DFT results

Calculations on a surface O atom (bonded to H and Hf, and to Si of the adsorbate; accepting an H bond from O, donating an H bond to Cl; 0.1 Å above the adsorbate-free surface's top heavy atom) beside reacted Si2Cl6 (split into Cl4Si2 (on O) and 2 × Cl (on Hf)) on hydroxyl-covered m-HfO2(-111) with terminal OH at 2.3/nm², bridging OH at 2.3/nm² and H2O at 2.3/nm² (coverage 0.76 per nm²) with r2SCAN on r2SCAN+rVV10 geometries (remark: other products may be lower) yield a Bader atomic charge q(O) in the electronic ground state of -1.47 e and a Bader charge of O with the core hole (hole charge included) of -0.92 e.
With ωB97X-D3(BJ), we obtain for gaseous Cu(acac)(thf) (name: (acetylacetonato)(tetrahydrofuran)copper) a zero-point vibrational energy of 6.326 eV.
With RPBE at r2SCAN's lattice, we obtain for a Vac_P-H_i pair in zinc-blende InP (F-43m, No. 216) (charge 0, C2v symmetry, local vibrational mode: the 2nd highest of 3, a bend or wag of H across its bonds to In and In) (remark: the cell may be too small; may depend on the cell's size and k-points) a harmonic frequency ω of 603 cm⁻¹.
With rev-vdW-DF2, we obtain for an ordered monolayer of the carboxylic acid C19H38O2 (R-COOH → RCOO* + ½ H2, R = octadecyl) on clean RuAl(110) (3.19 molecules per nm², 2 per cell) (remark: this kind of calculation missed its lab check; r2SCAN+rVV10's magnetism here may be an artefact) a z_max(molecules) − z_max(uncoated surface), excluding H atoms of 15.3 angstrom.
With DFT-HSE06, we obtain for the point defect Er_Hf in hafnon (HfSiO4) a dNN(Er–O) at q = +1 of 2.12 angstrom, a magnitude of the Er displacement from its lattice site for defect charge +1 of 0.22 angstrom, a dNN(Er–O) at q = -1 of 2.22 angstrom and a magnitude of the Er displacement from its lattice site for defect charge -1 of 0.00 angstrom.
Calculations on an In atom (with a share of the trapped electrons; neighbours O at 2.12, 2.13, 2.21 and 2.27 Å; nearest metal In at 2.83 Å; 1.78 Å from the defect) at an O vacancy with one H 3.5 Å away (charge -1; as H on metal; the missing O was bonded to 3 In and 1 Ga; the metals nearest to the vacant site are In at 1.6 Å, In at 1.8 Å, In at 2.2 Å, Zn at 3.5 Å and Ga at 3.6 Å) in amorphous InGaZnO4 with DFT-r2SCAN (remark: not checked against measurements; a learned potential made the glass; metals trap two of the electrons, and in HSE06 such forms are almost never as stable as charge +1; without the cell's charged background, about 0.2 eV higher per unit of positive charge; with the core hole its sign may differ) yield an In 1s XPS binding energy shift (initial-state approximation) referenced to the mean of all In sites in the defect-free film of 0.43 eV and an initial-state In 1s core-level shift (CLS) from the same atom's binding energy in the pristine structure of 0.34 eV.
With RPBE//rev-vdW-DF2, we obtain for HCOO adsorbed on Ir(211) precovered with 1.8 CH2CHCH2 per nm² (1.09 nm² cell) (remark: the same calculation in rev-vdW-DF2 missed its lab check on clean surfaces) an E_form (ref. H2O(g), CH4(g), H2(g)) of 1.40 eV and a coverage-induced change in adsorption energy from the clean surface (positive if weaker) of 0.22 eV.
With rev-vdW-DF2 + harmonic transition-state theory, we obtain for outward diffusion of F at the Pd(111) surface (1.7 F atoms/nm², from its most stable site 2.15 to 4.3 Å deep to that on the surface) (remark: not checked against measurements; a host atom moved far off its site; the saddle leads to a state with a displaced host atom) a rate constant at 200 °C expressed as log₁₀(k/s⁻¹) of 3.9, a rate constant at 300 °C expressed as log₁₀(k/s⁻¹) of 5.4 and a rate constant at 400 °C expressed as log₁₀(k/s⁻¹) of 6.4.
With rev-vdW-DF2//r2SCAN+rVV10, we obtain for β-Si3N4(10-10) with 4.5 NH2 and 4.5 NH per nm², after adsorbing 1.5 HCl per nm² (1.32 nm² cell) a shift of the vacuum level from the unmodified surface, relative to the potential deep in the slab of 0.86 eV.
With RPBE//r2SCAN+rVV10, we obtain for the reaction H2O(g) + H* → OH* + H2(g) (exchange with a surface group; the molecule's H atom bonds to the surface group's H atom, and the rest of the molecule stays on the surface) at a surface In atom on otherwise bare InN(10-10) (1.61 nm² cell) (remark: not checked against measurements) a binding energy before reaction (negative if bound) of -0.42 eV, a reaction energy from separated reactants to separated products of -0.12 eV, a ΔE_rxn from the separated reactants to the adsorbed products, prior to desorption of -0.09 eV and a ΔE_des of the gaseous product of -0.03 eV.
Calculations on an O atom (bonded to 2 In and 2 Zn; 3.12 Å from the defect) at interstitial H (charge -1; as a hydroxyl; nearest metals In at 2.2 Å, Zn at 2.3 Å, Zn at 2.3 Å, Zn at 2.5 Å and Zn at 2.8 Å) in amorphous indium-zinc oxide (1:1 In:Zn) with DFT-r2SCAN (remark: not checked against measurements; a learned potential made the glass; it may ionize in a larger cell; metals trap two of the electrons, and in HSE06 such forms are almost never as stable as charge +1; without the cell's charged background, about 0.2 eV higher per unit of positive charge; with the core hole its sign may differ) yield an O 1s XPS binding energy shift (initial-state approximation) referenced to the mean of all O sites in the defect-free film of -0.36 eV and an initial-state O 1s core-level shift (CLS) from the same atom's binding energy in the pristine structure of 0.01 eV.
Calculations on Pt on Ga's site in zinc-blende GaP (F-43m) (in the growth that favours it most, with chemical potentials relative to the elements of -1.09 eV for Pt and -0.41 eV for Ga) with r2SCAN with HSE06 band edges (remark: not checked against measurements) yield a defect formation energy at the valence band maximum (q = +1) of 1.90 eV, a defect formation energy at the valence band maximum (q = 0) of 2.46 eV, a defect formation energy at the valence band maximum (q = -1) of 3.36 eV, a defect formation energy at the valence band maximum (q = -2) of 4.97 eV, a defect formation energy at the valence band maximum (q = -3) of 7.18 eV and an E_form (EF at midgap) of 2.23 eV.
Calculations on near-interface N_O plus H in an a-HfO2/a-In3GaZn2O8 stack (2.6 Å into the amorphous In3GaZn2O8 from interface 1) with DFT-HSE06 (remark: one site in one model; a metastable level; the glass itself may hold the carrier; the passivant doesn't stay bonded at the defect; includes a wider rearrangement of the stack; this method missed its lab check) yield an ε(+4/+3) − E_VBM, a-In3GaZn2O8 of 1.51 eV and an ε(+3/+2) − E_VBM, a-In3GaZn2O8 of 1.37 eV.
With r2SCAN ΔSCF on r2SCAN+rVV10 geometries, we obtain for a Sn atom (in C4H13N2OSn; bonded to O and 2 N, and to 2 O of the surface) of the adsorbed product of the step O-Sn(NMe2)3* + H2O → O-Sn(NMe2)2(OH)* + HNMe2 (earlier: Sn(NMe2)4 binds at O-H and loses NMe2 as HNMe2) on hydroxylated (111)-oriented slab of bixbyite In2O3 with 3.4 bridged OH groups per nm² (coverage 0.56 per nm²) (remark: its lab check passed, but had no case like this; its calibration, in a metal, may not carry over; the product may have lower forms) a Sn 3d5/2 binding energy (referenced to the vacuum level of the adsorbate-free surface, calibrated to one measured line) of 490.38 eV.
With ωB97M-V//ωB97X-D3(BJ), we obtain for the gas-phase dissociative ionization e⁻ + Cr(CO)5(NH3) → Cr(CO)4(NH3)⁺ + CO + 2 e⁻ (remark: not checked against measurements; far from the other functionals; the double hybrid and the other functionals disagree; a ground state's spin is unsure) a thermochemical threshold Eth(0 K) of 7.80 eV.
With DD-PBE0 on HSE06 geometries, we obtain for Mg on Si's site next to Sc on Si's site in 4H-SiC (P63mc) (4H polytype, charge 0, spin 3/2, on the hexagonal site of Si and the quasi-cubic site of Si, about Cs symmetry) (remark: such values missed their lab check; the ground state is unsure; not corrected for spin contamination; values under 150 MHz may be the supercell's; D's sign means little) a spin-spin contribution to the zero-field splitting D of -231 MHz and a magnitude of the zero-field splitting parameter E (spin-spin contribution only) of 75 MHz.